* Sr2MgPt3Zn4 [P-4m2]: r2SCAN hyperbolic window width 0.00 eV, mean interband ε″ (800–2500 nm) 43
* monoclinic Au2IrMg8 [C2/m]: r2SCAN hyperbolic window width 0.00 eV, mean interband ε″ (800–2500 nm) 41
* YSc2Pd2 [P4/mbm]: r2SCAN hyperbolic window width 0.00 eV, mean interband ε″ (800–2500 nm) 40
* tetragonal Ga4Au3AgBa2 [P-4m2]: r2SCAN hyperbolic window width 0.00 eV, mean interband ε″ (800–2500 nm) 36
* trigonal In3Pd4Mg2 [P-3m1]: r2SCAN hyperbolic window width 0.00 eV, mean interband ε″ (800–2500 nm) 10
* tetragonal Be2Ta3 [P4/mbm]: r2SCAN hyperbolic window width 0.00 eV, mean interband ε″ (800–2500 nm) 35
* orthorhombic AlMg2La [Cmcm]: r2SCAN hyperbolic window width 0.00 eV, mean interband ε″ (800–2500 nm) 40
* tetragonal CuMn2Hf3 [P4/mmm]: r2SCAN hyperbolic window width 0.00 eV, mean interband ε″ (800–2500 nm) 31